First-principles data

At the r2SCAN+rVV10 level, (Mg, Nb) co-doped monoclinic ZrO₂ (P21/c) with 3.12% Mg and 6.25% Nb on the cation sites (stress-free, one quasi-random Zr29Nb2MgO64 cell) shows an effective CN of Nb of 6.6.